{"compound": "orthorhombic Cu₂PaRbS₄", "space_group": "Cmcm", "method": "HSE", "calculated VBM–CBM gap [eV]": 1.90}
{"compound": "orthorhombic AlAsCsGaTe₂", "space_group": "P222₁", "method": "HSE06+D3", "heat of formation [eV atom⁻¹]": -0.71}
{"compound": "orthorhombic Al₂BiLaO₆", "space_group": "Cmc2₁", "method": "DD-RSH-CAM with spin-orbit coupling", "offset of the lowest direct gap above the band gap calculated with DD-RSH-CAM [eV]": 0.06}
{"compound": "trigonal NaS₃Th₂", "space_group": "P-3m1", "method": "r²SCAN", "average volume per atom [Å³ per atom]": 23.8}
{"compound": "double perovskite La₂MgO₆Zr", "method": "HSE", "heat of formation [eV atom⁻¹]": -3.44}
{"compound": "trigonal Gd₆O(CO₃)₆(OH)₄", "space_group": "P3", "method": "r²SCAN", "heat of formation [eV atom⁻¹]": -2.37}
{"compound": "orthorhombic Mo₂O₈Pt", "space_group": "Pnnm", "method": "HSE", "magnetic moment [μB/atom]": 0.00}
{"compound": "tetragonal Mg₄Pd₅Sb₄", "space_group": "P-4m2", "method": "r2SCAN+rVV10", "average volume per atom [Å³ per atom]": 19.4}
{"compound": "triclinic AlGa₁₅HfO₄₀Sn₇", "space_group": "P1", "method": "r2SCANh", "heat of formation [eV atom⁻¹]": -2.07}
{"compound": "rhombohedral LiMgO₆TaTi", "space_group": "R3", "system": "pair: Li Mg", "method": "a learned potential, in random cells that it relaxed and DFT didn't", "chemical ordering energy from an ML potential on its own optimized structures, without DFT reoptimization [meV/atom]": 2}
{"compound": "ThSc3Zr6Pt7Au3Pb7Sn3", "space_group": "R3m", "method": "r2SCAN+rVV10", "average volume per atom [Å³ per atom]": 22.7}
{"compound": "triclinic Be₂GdHg₁₆LiSe₂₀", "space_group": "P1", "system": "(0 1 -1) surface", "method": "r2SCAN+rVV10", "surface energy σ [J/m²]": 0.38}